Computed values

[PET-OMAD-S (machine-learned potential)] orthorhombic Nb3ZrHfCN4 [Imm2, No. 44], -2% biaxial strain in the (001) plane: energy relative to the unstrained cell = 13.74 meV/atom, mean in-plane stress, positive in tension = -9.858 GPa